monoclinic hafnia (P21/c), pair made of Ca at the Hf position and W at the Hf position (CaHf–WHf), charge -2, spin 1, about C1 symmetry, nucleus: Hf with 7 O at 2.04 to 2.24 Å, 3.4 Å from the atom with the most spin
functional: r2SCAN on HSE06 geometries
remark: hardly checked against measurements for such a metal; the isotropic part lacks core polarization
¹⁷⁷Hf isotropic hyperfine parameter a_iso: 7.92 MHz
dipolar ¹⁷⁷Hf hyperfine coupling constant T (A∥ = a_iso + 2T): 0.21 MHz